Calculated properties

Measurements on SiC (cubic, F-43m) find a smallest direct gap of 6.0 eV (300 K). At the TASK level, 4H-SiC shows a calculated smallest direct gap of 4.198 eV.
At the sX-LDA level, monoclinic ordered Ba0.5Sr0.25Ca0.25S (P2/m, no. 10) (+2.25% uniaxial deformation along [100], cell otherwise fixed) shows a calculated smallest direct gap of 2.612 eV, an energy relative to the unstrained cell of 3.548 meV/atom and a uniaxial stress, positive in tension of 1.887 GPa.